[dielectric-dependent PBE0] a-Lu0.7Y0.3O1.29N0.14/GaN interface (remark: a learned potential made the glass): calculated insulator band gap = 4.308 eV
[r²SCAN+rVV10 with HSE06 band edges] cuprite Cu2O (110) on rock-salt MgO (100): valence-band offset (Cu2O minus MgO) = 1.78 eV, conduction-band offset (Cu2O minus MgO) = -2.96 eV
[dielectric-dependent PBE0] amorphous Be0.6Hf0.4O1.4 on 4H-SiC (remark: a learned potential made the glass): calculated insulator band gap = 6.953 eV
[r²SCAN+rVV10 with HSE06 band edges] fergusonite GdNbO4 (110) on tetragonal SnO2 (100) (remark: 4f levels left out): valence-band offset (GdNbO4 minus SnO2) = 1.10 eV, conduction-band offset (GdNbO4 minus SnO2) = 3.43 eV